r²SCAN predicts that Ca2PtGa7 (P-4m2) has a Re(ε) at 633 nm of -0.29 and an imaginary part of the relative permittivity at 633 nm of 30. r²SCAN predicts that CaCuScS3 (P21/m) has a calculated direct gap E_g^dir of 0.66 eV. r²SCAN predicts that SrLaRh2Al4 (Amm2) (remark: metallic, and in good metals electrons carry most of the heat) has a Pugh's ratio B/G of 1.86, a v_l of 4.77 km/s, a transverse wave speed c_T of 2.67 km/s, an average sound velocity of 2.97 km/s, a Debye temperature of 320 K and a theoretical minimum κ_L of 0.73 W m⁻¹ K⁻¹. r²SCAN predicts that Pd2Pt5Al (Pbam) has an ω_p of 3.52 eV, a Fermi-surface rms average of v_F of 2.43 ×10⁵ m/s, an interconnect figure of merit ρλ of 11.5 ×10⁻¹⁶ Ω m², a minimum plasma frequency of 2.93 eV, a max. plasma freq. of 4.37 eV and a resistivity–mean free path product along the best axis of 8.50 ×10⁻¹⁶ Ω m². r²SCAN predicts that AgCrTiS4 (Cm) has a silver electric field gradient (V_zz) of -2.35 ×10²¹ V/m², a silver electric field gradient (EFG) asymmetry parameter of 0.07, a chromium electric field gradient (V_zz) of 1.00 ×10²¹ V/m², a chromium electric field gradient (EFG) asymmetry parameter of 0.43, an unsigned quadrupole coupling constant (QCC) of Cr of 3.64 MHz and a highest nuclear quadrupole resonance frequency of chromium of 1.88 MHz. r²SCAN gives DyPt2Ge2 (I4/mmm) a CIE L* of 74, a CIELAB a* (+ red, − green) of 1, a b* of 8 and a CIE 1976 a,b chroma of 8. r²SCAN gives VFe5Rh6 (P2/m) a V local moment of -1.63 μ_B. r²SCAN predicts that SrZrN2 (P4/nmm) has an average partial charge on strontium by Bader partitioning of 1.48 e, an average partial charge on zirconium by Bader partitioning of 2.23 e and an average partial charge on nitrogen by Bader partitioning of -1.85 e.